First-principles data

According to r2SCAN shifted to the HSE06 gap, NaC2N3 (space group P21/c) has an index of refraction for 589 nm light polarized perpendicular to the bc-plane of 1.63, a c-axis refractive index at 589 nm of 1.86 and a refractive index along the b axis at 589 nm of 2.08. Measurements on it find a refractive index of 1.489 (single crystal, at 589 nm, middle principal value).
At the r2SCAN shifted to the HSE06 gap level, SrAgCdF6 (space group C2) shows an index of refraction at 589 nm for light polarized 42° from the c-axis of 1.47, a refractive index for 589 nm light polarised at an angle of 44° to the a-axis of 1.57 and a refractive index along the b axis at 589 nm of 1.61.
At the r2SCAN shifted to the HSE06 gap level, Cd4SF6 (space group P4_2/nmc) shows an ordinary index no at 589 nm (E ⊥ c) of 1.81 and a c-axis refractive index at 589 nm of 1.79.
At the r2SCAN+rVV10 shifted to the HSE06 gap level, Cs3TlTe4 (space group Immm) shows a refractive index along the a axis at 589 nm of 1.98, a refractive index along the b axis at 589 nm of 3.30 and a c-axis refractive index at 589 nm of 2.34.